* 4H-SiC [P63mc], vacancy of Si next to interstitial F, 4H polytype, charge 0, spin 3/2, on the hexagonal site of Si, about Cs symmetry, nucleus: C with 4 Si at 1.87 to 1.90 Å, 2.87 Å from the atom with the most spin, mean of 2 alike: r2SCAN on HSE06 geometries (remark: a state with opposed spins is lower; not HSE06's ground state) site spin magnetisation (Voronoi-cell integration) 0.042 electrons
* diamond cubic Si [Fd-3m], Zn on Si's site next to interstitial F, charge 0, spin 1/2, about Cs symmetry, nucleus: Si with 4 Si at 2.35 to 2.36 Å, 5.77 Å from the atom with the most spin: HSE06 site spin magnetisation (Voronoi-cell integration) 0.017 electrons, net s-electron spin within the atom's projector augmented-wave sphere 0.001 electrons, net p-electron spin within the atom's projector augmented-wave sphere 0.006 electrons, N_d↑ − N_d↓ in the atom's PAW sphere 0.001 electrons
* monoclinic HfO2, Co at the Hf position, charge 0, spin 5/2, about C1 symmetry, nucleus: Hf with 7 O at 2.04 to 2.24 Å, 3.78 Å from the atom with the most spin: PBEsol on HSE06 geometries (remark: a lower, rearranged state exists) site spin magnetisation (Voronoi-cell integration) 0.011 electrons
* β-Si3N4, antisite Si on the N sublattice, charge +2, spin 1/2, on the N site with 3 Si at a mean 1.73 Å, about C1 symmetry, nucleus: Si with 4 N at 1.71 to 1.87 Å, 2.91 Å from the atom with the most spin: DD-PBE0 on HSE06 geometries site spin magnetisation (Voronoi-cell integration) 0.006 electrons
* low quartz (SiO2), pair made of an O interstitial and Ge at the Si position, charge +2, spin 1, about C1 symmetry, nucleus: Si with 4 O at 1.55 to 1.93 Å, 2.77 Å from the atom with the most spin: HSE06 site spin magnetisation (Voronoi-cell integration) 0.020 electrons, net s-electron spin within the atom's projector augmented-wave sphere 0.002 electrons, net p-electron spin within the atom's projector augmented-wave sphere 0.008 electrons, N_d↑ − N_d↓ in the atom's PAW sphere 0.007 electrons